* 4H-SiC, Si-site Al paired with Si-site Al (Al_Si–Al_Si), 4H polytype, charge -1, spin 1/2, on the hexagonal site of Si and the hexagonal site of Si, about Cs symmetry, nucleus: C with 4 Si at 1.87 to 1.89 Å, 2.99 Å from the atom with the most spin, mean of 2 alike: r2SCAN on HSE06 geometries (remark: in a test radical the isotropic part was over 25% off the all-electron value) A_iso(¹³C) 3.20 MHz, axial component b of the carbon-13 hyperfine tensor (A∥ = a + 2b) 2.68 MHz
* C [Fd-3m], Be on C's site next to Mg on C's site, charge 0, spin 1, about C3v symmetry, nucleus: C with 4 C at 1.54 to 1.55 Å, 2.52 Å from the atom with the most spin, mean of 3 alike: HSE06 A_iso(¹³C) 2.94 MHz, axial component b of the carbon-13 hyperfine tensor (A∥ = a + 2b) -0.61 MHz, atomic spin population (Voronoi partitioning) 0.010 electrons, Ns↑ − Ns↓ in the atom's PAW sphere 0.001 electrons, Np↑ − Np↓ in the atom's PAW sphere 0.008 electrons